Calculated properties

[HSE06 hybrid DFT] 2H-aluminum nitride, (S_N + V_N) complex, charge +1, spin 1/2, about C1 symmetry, nucleus: Al with 3 N at 1.88 to 1.90 Å, 2.67 Å from the atom with the most spin (remark: the isotropic part lacks core polarization): aluminum-27 A-tensor principal value closest to zero = 103 MHz, ²⁷Al principal hyperfine constant Aii (middle in magnitude) = 104 MHz, principal ²⁷Al hyperfine coupling of largest magnitude = 149 MHz